SnPbGe6Se6Te2 (space group Pm)
functional: HSE06
remark: doubtful: it includes the strain energy of another functional's geometry
energy of mixing from SnGe3Se3Te and PbGe3Se3Te in the R3m structure: -1.273 meV/atom